Computed values

Compound & Case & Method & Remark & Result \\
\hline
2H-aluminum nitride & $\mathrm{Sc_{Al}}$-$\mathrm{H_{i}}$ complex, q = +1 & DFT (r2SCAN) & such values missed their lab check, which had only other elements & mean initial-state Al 2p binding energy shift of 3 atoms at 2.1 Å from the defect centre, relative to the pristine crystal 0.88 eV; mean initial-state Al 2p binding energy shift of 3 atoms at 3.9 Å from the defect centre, relative to the pristine crystal 0.49 eV \\
amorphous In-Ga-Zn-O (In:Ga:Zn = 1:3:2) & Zn atom (neighbours O at 1.97, 1.98 and 1.99 Å; H at 1.68 Å; nearest metal Ga at 2.89 Å; 1.68 Å from the defect) at interstitial H (charge -1; as H on metal; nearest metals Zn at 1.7 Å, Zn at 1.7 Å, Ga at 2.6 Å, Ga at 3.0 Å and Zn at 3.6 Å) & LAK ΔSCF on r2SCAN geometries & not checked against measurements; a learned potential made the glass; usually not the lowest form at this charge; without the cell's charged background, about 0.2 eV higher per unit of positive charge & Zn 2p BE shift vs. mean Zn BE of the defect-free film 0.02 eV \\
amorphous indium gallium oxide with an atomic In:Ga ratio of 1:5 & O atom (bonded to 1 In and 2 Ga; 2.38 Å from the defect) at an O vacancy holding one H (charge +1; as H on metal; the missing O was bonded to 4 Ga; nearest metals Ga at 1.9 Å, Ga at 2.1 Å, Ga at 2.5 Å, Ga at 2.7 Å and Ga at 3.0 Å) & LAK on r2SCAN geometries & such values missed their lab check; a learned potential made the glass; the structure isn't a minimum in HSE06; includes a lasting rearrangement of the glass & ¹⁷O quadrupole coupling constant (C_Q) 3.97 MHz \\
(111) surface of silicon with every outermost atom terminated by a single hydrogen atom & etch step (*Si)3Si(OH) + H2O(g) + NH3(g) → (*Si)2Si(OH)2 + *SiH + NH3(g) (H2O breaking the Si-Si back bond, with NH3 as the proton's relay), 1.15 nm² surface cell & HSE06-D3(BJ)//r2SCAN+rVV10 & its k-points omit Γ, so the gap may be too wide; the saddle covers only part of the step & calculated electronic band gap of the thin slab in the transition structure, with surface states included 1.83 eV \\
low-cristobalite SiO$_{2}$(101) (single-silanol coverage: 4.9 nm⁻²) & band of the bend of OH bonded to Si (the 2nd highest in wavenumber of 4 such; one mode per cell) at the reacting site after the step O-H* + Si(nPr)(OMe)3 → O-Si(nPr)(OMe)2* + MeOH, cell area 1.6 nm² & r2SCAN+rVV10 & the product may have lower forms & relative weight of the specified vibration in the band 77 % \\
amorphous HfO2 with 6.7 OH per nm² & band of the O-H stretch of OH bonded to two Hf (one mode per cell) at the reacting site before the step O-H* + SiMe3(NMe2) → O-SiMe3* + HNMe2, 1.2 nm² cell & DFT (PBEsol) & not checked against measurements; one small patch, and a learned potential made the glass & IR intensity per cell with the field normal to the surface 45 km/mol \\
β-Si3N4(0001) with 6.0 NH2 and 6.0 NH per nm² & band of the Hf-N stretch of NH2 bonded to Hf and N (mixed with the symmetric Hf-N stretch of NH2 bonded to Hf and Si; one mode per cell) at the reacting site after the step N-HfCl3* + N2H4 → N-HfCl2(NHNH2)* + HCl (earlier: HfCl4 binds at N-H and loses Cl as HCl), 1.5 nm² cell & DFT (PBEsol) & not checked against measurements; the product may have lower forms; less sure, as it couples to atoms that were held; rough, from few k-points & in-plane infrared intensity I$_{x}$ + I$_{y}$ per cell 14 km/mol \\
self-trapped holes (a peroxide at charge +2) in amorphous Ga-Zn oxide (Ga:Zn = 1:5) & Fermi level set to the conduction-band minimum, against the perfect film & hybrid DFT (HSE06) & a learned potential made the glass; not checked against measurements, and a related check on crystals missed & σ(E$_{form}$) across sites, E$_{F}$ = E$_{VBM}$, charge +2 0.39 eV \\